SevenNet-0 (machine-learned potential) run on BaPdPO6 (P312) (remark: without LO-TO splitting) finished: highest zone-center phonon = 679 cm-1
DFT-PBEsol run on Al4N3As (Pmm2) (remark: without LO-TO splitting) finished: highest zone-center phonon = 687 cm-1
DFT-PBEsol run on CaRu2GeAs (I4mm), +1% (100) biaxial strain, out-of-plane dimension fixed (remark: without LO-TO splitting) finished: highest zone-center phonon = 281 cm-1
DFT-PBEsol run on AlSiP (P3m1), (0001)-plane biaxial strain: -1.5% (remark: without LO-TO splitting) finished: highest zone-center phonon = 507 cm-1
PET-OMat-S (machine-learned potential) run on BaFeRhP2 (I-4m2), ε_[001] = -0.5%, uniaxial (remark: without LO-TO splitting) finished: highest zone-center phonon = 384 cm-1
SevenNet-l3i5 (machine-learned potential) run on ordered In0.5Al0.5Sb (R3m), lattice parameters set to InGaSb2 values (remark: without LO-TO splitting) finished: highest zone-center phonon = 262 cm-1
MACE-MPA-0 (machine-learned potential) run on chalcopyrite CdSnP2, +4.5% [110]/[001] shear strain (remark: without LO-TO splitting) finished: highest zone-center phonon = 315 cm-1
MACE-MPA-0 (machine-learned potential) run on VRu2 (Immm), +1.6% biaxial strain in the (100) plane (remark: without LO-TO splitting) finished: highest zone-center phonon = 163 cm-1
DFT (r2SCAN) run on ordered Sn0.25Ge0.625Si0.125 (P3m1), ε_[0001] = -1.5%, uniaxial (remark: without LO-TO splitting) finished: highest zone-center phonon = 385 cm-1
DFT (r2SCAN) run on Cs2MoOF5 (I4mm) (remark: without LO-TO splitting) finished: highest zone-center phonon = 955 cm-1
DFT (r2SCAN) run on Fe6Ga2C (P4/mmm) (remark: without LO-TO splitting) finished: highest zone-center phonon = 650 cm-1
DFT-PBEsol run on Al2WO6 (P-31m), (0001)-plane biaxial strain: -1.2% (remark: without LO-TO splitting) finished: highest zone-center phonon = 875 cm-1
DFT (r2SCAN) run on YNbSe4 (C2/c), (010)-plane biaxial strain: -1% (remark: without LO-TO splitting) finished: highest zone-center phonon = 284 cm-1
PET-MAD-S 1.6 (machine-learned potential) run on PbZn3SeTe3 (Pmm2) (remark: without LO-TO splitting) finished: highest zone-center phonon = 185 cm-1
DFT (r2SCAN) run on half-Heusler ZrPtPb (remark: without LO-TO splitting) finished: highest zone-center phonon = 173 cm-1
DFT-PBEsol run on TiRu2RhAl2 (Cmmm), -1.2% uniaxial strain along [010] (remark: without LO-TO splitting) finished: highest zone-center phonon = 361 cm-1